Calculated properties

We ran transition-state theory on PBEsol on a single copper adatom on Mo(110) whose surface layer is a quarter Au (remark: not checked against measurements; the added element's arrangement is assumed; the prefactor is assumed, and may be tenfold off) and found that its rate per path of exchange with a surface atom (25 °C) is 480 s⁻¹, its rate per path of exchange with a surface atom (100 °C) is 65000 s⁻¹, its rate per path of exchange with a surface atom (250 °C) is 1.9e+07 s⁻¹ and its rate per path of exchange with a surface atom (400 °C) is 4.7e+08 s⁻¹. When a single Sn adatom on Pt(100) is calculated with transition-state theory on PBEsol with r²SCAN+rVV10's prefactor (remark: the same calculation in r2SCAN+rVV10 missed its lab check on barriers; the prefactor is assumed, and may be tenfold off), the rate per path of exchange with a surface atom (25 °C) is 0.057 s⁻¹, the rate per path of exchange with a surface atom (100 °C) is 32 s⁻¹, the rate per path of exchange with a surface atom (250 °C) is 43000 s⁻¹ and the rate per path of exchange with a surface atom (400 °C) is 2.3e+06 s⁻¹. When a single Ti adatom on Au(100) is calculated with transition-state theory on PBEsol with r²SCAN+rVV10's prefactor (remark: the same calculation in r2SCAN+rVV10 missed its lab check on barriers; the adatom is metastable, as it's lower once it enters or rearranges the surface; functionals disagree on its spin; the prefactor is assumed, and may be tenfold off; only a scale, as the barrier is under 3 kT), the rate per path of exchange with a surface atom (250 °C) is 4e+11 s⁻¹ and the rate per path of exchange with a surface atom (400 °C) is 7e+11 s⁻¹.